Calculated properties

formula & space group & system & functional & remark & result \\
\hline
AuCu$_{3}$Sn$_{4}$ & C2/m, No. 12 & (010)-oriented surface, 4.2 Å film & WC & doubtful & density of states within about 0.2 eV of the Fermi energy 0.353 states/eV per atom \\
rhombohedral Bi & R$\bar{3}$m, No. 166 & (11$\bar{2}$0)-oriented surface, 9.1 Å film & DFT-LDA & doubtful & density of states within about 0.2 eV of the Fermi energy 0.263 states/eV per atom \\
Fe$_{2}$CoCu & Pmmm, No. 47 & (110)-oriented surface, 4.2 Å film & GGA-PBEsol & - & density of states within about 0.2 eV of the Fermi energy 1.155 states/eV per atom; spin polarisation near the Fermi level -70.12 %; highest spin moment of any atom 2.788 μ_B \\
FeNiB & Fmmm & - & DFT-LDA & - & density of states within about 0.2 eV of the Fermi energy 0.778 states/eV per atom; spin polarisation near the Fermi level -15.44 %; highest spin moment of any atom 1.827 μ_B \\
RuNiSi$_{2}$ & P4/mmm, No. 123 & - & GGA-PBEsol & - & density of states within about 0.2 eV of the Fermi energy 0.338 states/eV per atom; average Fermi velocity 4.779 10⁵ m/s; modulus of rigidity (Hill average) 81.20 GPa; modulus of elasticity (Hill average) 218.8 GPa; elastic stiffness c11 352.9 GPa; elastic stiffness c12 176.9 GPa \\
NbSb$_{2}$ & C2/m, No. 12 & - & r²SCAN & doubtful & density of states within about 0.2 eV of the Fermi energy 0.128 states/eV per atom \\
ScIn$_{3}$ & - & (111) thin film, about 13 Å thick, with Ga for the outermost In & GGA-PBEsol & - & density of states within about 0.2 eV of the Fermi energy 0.484 states/eV per atom \\
TaNbS2Se2 & C2/m & - & DFT-LDA & - & density of states within about 0.2 eV of the Fermi energy 0.523 states/eV per atom \\
TiAl & P$\bar{3}$m1, No. 164 & (10$\bar{1}$0)-oriented surface, 7.7 Å film & DFT-LDA & - & density of states within about 0.2 eV of the Fermi energy 1.121 states/eV per atom \\
ScNbS$_{4}$ & P2/m, No. 10 & free-standing 2D crystal, 2 layers & optB88-vdW & - & density of states within about 0.2 eV of the Fermi energy 0.108 states/eV per atom \\
Sr2LaTaAs4 & C2/m & (100) surface, 7.1 Å film & r²SCAN & - & density of states within about 0.2 eV of the Fermi energy 0.506 states/eV per atom \\
NbC & - & (001) thin film, about 11 Å thick, with Hf for the outermost Nb & rSCAN & - & density of states within about 0.2 eV of the Fermi energy 0.284 states/eV per atom \\
InBP$_{2}$ & R3m, No. 160 & - & PBE+D3(BJ) & - & density of states within about 0.2 eV of the Fermi energy 0.078 states/eV per atom \\
Cu3Au-type ScPt$_{3}$ & - & (111)-oriented surface, 6.9 Å film & GGA-PBE & - & density of states within about 0.2 eV of the Fermi energy 0.973 states/eV per atom \\
MoRuGe2 & P21 & (100) surface, 14.7 Å film & GGA-PBE & - & density of states within about 0.2 eV of the Fermi energy 0.729 states/eV per atom \\
fcc Ni & - & (001)-oriented surface, 7.0 Å film & GGA-PBEsol & - & density of states within about 0.2 eV of the Fermi energy 1.861 states/eV per atom; spin polarisation near the Fermi level -82.17 %; highest spin moment of any atom 0.754 μ_B \\